| compound | space group | case | functional | result |
|---|---|---|---|---|
| Sn5Si6 | C2/c | at 8 GPa | TPSS | calculated band gap 0.00 eV |
| L12 Pt3Ga | Pm-3m | - | GGA-PBE | DOS within ~0.2 eV of EF 0.682 states/eV per atom; mean magnitude of the group velocity on the Fermi surface 3.401 10⁵ m/s |